Calculated properties

Calculations on a Va_In^0 center (site 1 of 7) in In7NAs6 in R3m, #160 (42-atom simulation cell) with PBEsol (remark: doubtful: it relaxed to a cell whose proportions differ from the given one's by over 8%) yield a net magnetic moment of the simulation cell (spin only) of 1.04 μ_B and a largest local spin magnetic moment μ_spin of 0.777 μ_B.